Calculated properties

Task: estimate the r2SCAN+rVV10 result for F5I2RbSc2 (I4/mmm).
Answer: shear modulus 20 GPa and Young's modulus 49.9 GPa

Task: estimate the r2SCAN meta-GGA result for KNaO (P-62m).
Answer: calculated band gap 2.54 eV

Q: What does PBEsol+U+V (U and V by linear response) give for CrFeO3 (R-3) (element: Fe)?
A: The largest moment of an atom by PBEsol+U+V is 3.84 μB.

Q: What does DFT (PBE) give for PtSnTm (P-62m)?
A: The formation energy is -1.08 eV per atom.

Q: What does HSE06 hybrid DFT give for O15V7 (P1)?
A: The calculated least direct gap is 2.38 eV and the density is 3.12 g/cm³.

Q: What does r2SCAN meta-GGA give for Mg2Rh3Sr (P6/mmm)?
A: The net magnetic moment is 0.00 μB per atom.

Q: What does r2SCANh give for Au3LiNa4O4 (Pmn21)?
A: The volume is 16.4 Å³ per atom.

Q: What does r2SCAN+rVV10 give for CIZr (C2/m)?
A: The formation energy is -0.82 eV per atom.

Task: estimate the DD-r2SCANH with spin-orbit coupling result for CaZr(BO3)2 (P63/m).
Answer: calculated band gap 7.97 eV

Q: What does r2SCAN meta-GGA give for Cs3Fe2Mn4Sb6 (C2/m)?
A: The volume is 31.0 Å³ per atom.

Q: What does r2SCAN+U give for ClFOV (Ima2)?
A: The density is 2.99 g/cm³.

Q: What does r2SCAN+rVV10 give for GaO4Ta (P21)?
A: The volume is 10.2 Å³ per atom.

Task: estimate the the learned potential PET-OMATPES, at its own relaxed structure and not DFT's result for UNiBi2N (P4/nmm).
Answer: volume in a learned potential, at its own relaxed structure 22.81 Å³ per atom, formation energy in a learned potential, at its own relaxed structures -0.547 eV per atom and energy above rivals in a learned potential, at its own relaxed structures 165 meV per atom

Q: What does r2SCAN meta-GGA give for Al8Fe9Y2 (R-3m)?
A: The density is 5.31 g/cm³, the energy above competing phases is 42 meV/atom, the cohesive energy is 4.44 eV/atom and the states at Fermi level is 0.49 per eV per atom.

Q: What does r2SCAN+rVV10 give for NbO3Tl (Fd-3m)?
A: The formation energy is -2.35 eV per atom.

Task: estimate the r2SCAN+rVV10 result for AsBe2GaTe2 (P3m1).
Answer: net magnetic moment 0.00 μB per atom